DFT results

Task: estimate the DFT-PBEsol result for the band of the Sn-O stretch of OH bonded to Sn (one mode per cell) at the reacting site after the step Sn-O-H* + HfCl4 → Sn-O-HfCl3* + HCl (earlier: SnCl4 binds at O-H and loses Cl as HCl, then H2O replaces the grafted group's Cl with OH, releasing HCl (three times)) on α-cristobalite SiO2(101) with 4.9 single silanols per nm² (1.6 nm² cell) (remark: the product may have lower forms).
Answer: mean length of the stretching bonds 1.961 Å